According to r²SCAN+rVV10, amorphous Si55H33N7B5 at 2.171 g/cm³ (remark: a learned potential made the glass) has an E-modulus of 88.5 GPa, an average atomic coordination of 3.96, a mean bond length of 2.197 Å, a formation energy relative to the pure elements of 0.0698 eV/atom and a hydrostatic pressure of 3.8 GPa.

According to r²SCAN with HSE06's shift, amorphous Hf53Si40Zr7 oxynitride with 34% N (remark: a learned potential made the glass) has a calculated optical band gap (Tauc) of 3.85 eV and a RI at 633 nm of 2.113.

At the r²SCAN with HSE06's shift level, amorphous germanium-selenium-sulfur (31 at.% Ge, 19 at.% Se and 50 at.% S) (remark: a learned potential made the glass) shows a RI at 1550 nm of 2.105.

At the r²SCAN with HSE06's shift level, amorphous Y35.1Zr4.7Mg3O41.1N16 (remark: a learned potential made the glass) shows a calculated optical band gap (Tauc) of 3.34 eV and a RI at 633 nm of 2.217.